Computed values

S substituting for Si at the Ti5Si3(0001)/Si(111) interface (1.95×10¹⁴ per cm²) was studied in HSE06 hybrid DFT (remark: another sort of site lies lower; the contact is strongly strained; a lone dopant may differ; an idealized interface; the same calculation in r2SCAN failed its lab check), where its ΔE vs. main interface site (Si site, Si interior) equals 2.97 eV, its ΔE (substituting for Si in Si atomic layer 3, relative to the main interface site) equals 2.22 eV, its relative energy (Si site in the 2nd atomic layer of Ti5Si3 vs. main interface site) equals 0.00 eV, its energy at an interstitial site in the interface with respect to the main interfacial site equals -0.83 eV and its energy change on moving the impurity from the main interface site to the Si site in the bulk of Ti5Si3 equals 1.57 eV.
Within r²SCAN+rVV10 with HSE06 band edges, CaMg2As2(0001) (P-3m1) contacted by ZrH2(101) (I4/mmm) (remark: this method failed a lab check: a barrier's change between two metals on one substrate) is found to have a Schottky barrier Φn of 0.65 eV and a Schottky barrier Φp of 1.19 eV.